DFT results

Crystal  System  Method  Remark  Result
adsorbate-free Au(111) surface  ordered monolayer of the sulfonic acid C6H6O3S (R-SO3H → RSO3* + ½ H2, R = phenyl), 3.43 molecules/nm², 1 per cell  BEEF-vdW on rev-vdW-DF2 geometries  this kind of calculation missed its lab check; such changes were mostly too negative; without the herringbone reconstruction  work function shift ΔΦ on coating -1.21 eV
bare (101) surface of anatase TiO2  ordered monolayer of the sulfonic acid C10H5F17O3S (R-SO3H → RSO3* + H*, R = 1H,1H,2H,2H-perfluorodecyl, H* on a surface anion), 2.58 molecules/nm², 1 per cell  rev-vdW-DF2  this kind of calculation missed its lab check; such changes were mostly too negative  ΔΦ (vacuum level shift, no band bending) 0.06 eV
bare TiN(100)  ordered monolayer of the carboxylic acid C12H22O2 (R-COOH → RCOO* + ½ H2, R = undec-10-enyl), 4.48 molecules per nm², 2 per cell  optB88-vdW on rev-vdW-DF2 geometries  this kind of calculation missed its lab check; such changes were mostly too negative; noisy by about 0.05 eV  work function shift ΔΦ on coating 0.48 eV
adsorbate-free Pt(111) surface  ordered monolayer of the phosphonic acid C11H23O3P (R-PO(OH)2 → RPO3H* + ½ H2, R = undec-10-enyl), 3.75 molecules/nm², 1 per cell  r2SCAN+rVV10 on rev-vdW-DF2 geometries  this kind of calculation missed its lab check; such changes were mostly too negative  work function shift ΔΦ on coating -1.57 eV
adsorbate-free Al(111) surface  ordered monolayer of the sulfonic acid C8H18O3S (R-SO3H → RSO3* + ½ H2, R = octyl), 4.15 molecules/nm², 2 per cell  optB88-vdW on rev-vdW-DF2 geometries  this kind of calculation missed its lab check; such changes were mostly too negative; noisy by about 0.05 eV; a thicker slab binds a little more weakly  work function shift ΔΦ on coating -0.80 eV
Si(111) with a full monolayer of atomic H in atop positions  ordered monolayer of the alkene C8H3F5 (Si-H* + R-CH=CH2 → Si-CH2CH2R*, R = pentafluorophenyl), 2.61 molecules/nm², 1 per cell  optB88-vdW on rev-vdW-DF2 geometries  this kind of calculation missed its lab check; such changes were mostly too negative  ΔΦ (vacuum level shift, no band bending) 0.86 eV
clean (001) surface of monoclinic ZrO2  ordered monolayer of the sulfonic acid C4H10O3S (R-SO3H → RSO3* + H*, R = butyl, H* on a surface anion), 3.73 molecules/nm², 1 per cell  optB88-vdW on rev-vdW-DF2 geometries  this kind of calculation missed its lab check; such changes were mostly too negative; the surface may rebuild to a lower form  ΔΦ (vacuum level shift, no band bending) -0.88 eV
bare (110)-oriented RuAl surface  ordered monolayer of the phosphonic acid C11H25O3P (R-PO(OH)2 → RPO3H* + ½ H2, R = undecyl), 3.99 molecules/nm², 1 per cell  rev-vdW-DF2  this kind of calculation missed its lab check; r2SCAN+rVV10's magnetism here may be an artefact; such changes were mostly too negative  work function shift ΔΦ on coating -1.08 eV
β-Ga2O3, clean (010) surface  ordered monolayer of the amine C12H27N (R-NH2 → RNH2*, R = dodecyl), 4.37 molecules/nm², 3 per cell  optB88-vdW on rev-vdW-DF2 geometries  this kind of calculation missed its lab check; such changes were mostly too negative; includes a rearrangement of the surface  ΔΦ (vacuum level shift, no band bending) -2.54 eV
clean alpha-Al2O3 (1-102)  ordered monolayer of the thiol C10H5F17S (R-SH → RS* + H*, R = 1H,1H,2H,2H-perfluorodecyl, H* on a surface anion), 2.05 molecules/nm², 1 per cell  optB88-vdW on rev-vdW-DF2 geometries  this kind of calculation missed its lab check; such changes were mostly too negative  ΔΦ (vacuum level shift, no band bending) 0.02 eV
bare WC(0001), ending in W  ordered monolayer of the thiol C18H38S (R-SH → RS* + ½ H2, R = octadecyl), 5.47 molecules/nm², 2 per cell  r2SCAN+rVV10 on rev-vdW-DF2 geometries  this kind of calculation missed its lab check; such changes were mostly too negative  work function shift ΔΦ on coating -2.72 eV
bare (100)-oriented MgO surface  ordered monolayer of the alcohol C18H38O (R-OH → RO* + H*, R = octadecyl, H* on a surface anion), 4.55 molecules/nm², 2 per cell  rev-vdW-DF2  this kind of calculation missed its lab check; such changes were mostly too negative; protons moved, so the layer isn't quite the equation's product  ΔΦ (vacuum level shift, no band bending) 0.01 eV
adsorbate-free Nb(110) surface  ordered monolayer of the phosphonic acid C18H39O3P (R-PO(OH)2 → RPO3H* + ½ H2, R = octadecyl), 4.34 molecules/nm², 1 per cell  rev-vdW-DF2  this kind of calculation missed its lab check; such changes were mostly too negative  work function shift ΔΦ on coating -2.31 eV
bare (110)-oriented NiAl surface  ordered monolayer of the alkyne C6H10 (R-C≡CH → RCC* + ½ H2, R = butyl), 4.33 molecules/nm², 1 per cell  optB88-vdW on rev-vdW-DF2 geometries  this kind of calculation missed its lab check; such changes were mostly too negative; noisy by about 0.05 eV  work function shift ΔΦ on coating -1.33 eV
bare (110)-oriented RuO2 surface  ordered monolayer of the amine C12H27N (R-NH2 → RNH2*, R = dodecyl), 5.1 molecules/nm², 2 per cell  optB88-vdW on rev-vdW-DF2 geometries  this kind of calculation missed its lab check; r2SCAN+rVV10's magnetism here may be an artefact; such changes were mostly too negative; noisy by about 0.05 eV; not every molecule is bonded to the surface; without spin, though the layer may be magnetic  work function shift ΔΦ on coating -1.47 eV
bare (10-10)-oriented AlN surface  ordered monolayer of the thiol C4H10S (R-SH → RS* + H*, R = butyl, H* on a surface anion), 4.32 molecules/nm², 2 per cell  rev-vdW-DF2  this kind of calculation missed its lab check; such changes were mostly too negative  ΔΦ (vacuum level shift, no band bending) -0.37 eV